Computed values

Within r²SCAN, AuSbAs2 (C2/m) is found to have a volume of 22.5 Å³/atom.
RbTlCuCl₅ (C2/c) was studied in r2SCAN with spin–orbit coupling, where its valence spin splitting equals 0.00 meV, its valence spin splitting coefficient α equals 0.00 eV Å, its conduction spin splitting equals 0.00 meV and its conduction spin splitting coefficient α equals 0.00 eV Å.
Zr4Nb3 (P21/m) was studied in r²SCAN, where its mean Bader charge (Zr) equals 0.35 e and its mean Bader charge (Nb) equals -0.46 e.
Within r²SCAN, La5CuGa4 (P4/mmm) is found to have a unscreened plasma energy of free electrons of 3.21 eV, a least unscreened plasma energy over polarisations of 2.75 eV, a lowest plasmon of 11.65 eV, a plasmonic quality −ε1/ε2 at 633 nm of 0.21, a sunlight absorbed by an opaque piece of 38 % and a daylight through a 10 nm film of 19 %.
ZrMoO₅ (C2/c) was studied in r²SCAN, where its mean Bader basin volume (Zr) equals 10.4 Å³, its mean Bader basin volume (Mo) equals 11.3 Å³ and its mean Bader basin volume (O) equals 18.5 Å³.
Within r²SCAN, Sc₂Co₃Sn (P6₃/mmc) is found to have an electrons per atom (filled shells, Sn 5p) of 3.5 and a band centre from the Fermi level (filled shells, Sn 5p) of -3.47 eV.
InZrI6 (C2) was studied in r2SCAN+rVV10 shifted to the HSE06 gap, where its refractive index at 589 nm (at 4° from a) equals 2.46, its refractive index at 589 nm (along b) equals 2.53 and its refractive index at 589 nm (nearly perpendicular to the ab plane) equals 2.65.
Within HSE06, Rb₂KNpSe₄ (P2/m) is found to have a computed least direct gap of 1.00 eV.
Within r2SCAN+U, Ag3CrF7 (Cm) is found to have a resistivity times mean free path along worst axis of 816 ×10⁻¹⁶ Ω m² and a spin polarisation of current of 100 %.
Sc₄AuAlC₂ (P6̄m2) was studied in r²SCAN, where its plasma frequency equals 3.24 eV, its rms Fermi velocity equals 3.87 ×10⁵ m/s, its resistivity times mean free path equals 22.0 ×10⁻¹⁶ Ω m², its lowest plasma frequency equals 1.03 eV, its highest plasma frequency equals 3.90 eV and its resistivity times mean free path along best axis equals 15.7 ×10⁻¹⁶ Ω m².
Within r2SCAN with spin–orbit coupling, Ag₂BeBr₄ (I4̄2m) is found to have a r2SCAN gap with the coupling of 2.81 eV.
Na₂FeAlSi₄O₁₂ (C2) was studied in r2SCAN+U, where its energy above hull equals 1 meV/atom and its density equals 3.46 g/cm³.
Within r²SCAN, La₃YIn₂ (Pmc2₁) is found to have a width of hyperbolic range of 0.00 eV and a mean interband ε2 from 800 to 2500 nm of 41.
CsAgCoCl₄ (P2₁/m) was studied in r2SCAN+U+rVV10, where its electrons per atom (filled shells, Cs 5p) equals 6.0, its band centre from the valence band top (filled shells, Cs 5p) equals -6.93 eV, its electrons per atom (filled shells, Ag 4d) equals 9.9, its band centre from the valence band top (filled shells, Ag 4d) equals -1.61 eV, its electrons per atom (filled shells, Co 3d) equals 7.2 and its band centre from the valence band top (filled shells, Co 3d) equals -3.25 eV.
Within r2SCAN+rVV10 shifted to the HSE06 gap, ordered Cs₀.₅Rb₀.₅CuS (P2₁/m) is found to have a computed onset above band gap of 0.00 eV, an onset of direct absorption at 10 per μm of 2.87 eV, a direct absorption at 589 nm of 0.00 per μm and an efficiency of an ideal solar cell 0.5 μm thick by direct absorption of 9.6 %.
Within r2SCAN+rVV10, C5H8N2O5 (P-1) is found to have an electron effective mass of 11.00 m_e.
Mg₁₄TiVO₁₆ (Pmmm) was studied in r2SCAN+U, where its hole mass (along a) equals 14 m_e and its hole mass (along c) equals 28 m_e.
Within r²SCAN, Ba₂Pd₂Zn₃ (C2/m) is found to have an elastic constant (C11) of 82.0 GPa, an elastic constant (C12) of 32.3 GPa, an elastic constant (C13) of 30.8 GPa, an elastic constant (C22) of 96.8 GPa, an elastic constant (C23) of 57.3 GPa and an elastic constant (C33) of 74.8 GPa.
KLiO (Pnma) was studied in r²SCAN, where its quadrupole coupling size (Li) equals 0.534 MHz, its highest NQR line (Li) equals 0.278 MHz, its field gradient Vzz (O) equals 3.28 ×10²¹ V/m², its field gradient's asymmetry (O) equals 0.20, its quadrupole coupling size (O) equals 2.03 MHz and its highest NQR line (O) equals 0.604 MHz.
Within r2SCAN with spin–orbit coupling, C₂H₆ClN₃OS (P2₁/c) is found to have a valence spin splitting of 0.00 meV, a valence spin splitting coefficient α of 0.00 eV Å, a conduction spin splitting of 0.00 meV and a conduction spin splitting coefficient α of 0.00 eV Å.
cubic LaOF (F4̄3m) was studied in r²SCAN, where its distance to the next valence band equals 0.00 eV.
Sc4SiC2Sb (P-6m2) was studied in r²SCAN, where its nearest neighbours (Sc–C) equals 2.26 Å, its nearest neighbours (Sc–Si) equals 2.89 Å and its nearest neighbours (Sc–Sb) equals 3.12 Å.
Within r²SCAN, Ni₅CuGe₂ (Pbam) is found to have a mean Bader basin volume (Ni) of 10.8 Å³, a mean Bader basin volume (Cu) of 10.6 Å³ and a mean Bader basin volume (Ge) of 12.6 Å³.
post-perovskite Fe₂O₃ was studied in HSE06, where its sizes of the largest moments within atomic spheres (Fe) equals 3.98 μB. In experiments on Fe2O3 (α, corundum, R-3c), the ordered moment is 5 μB (for Fe).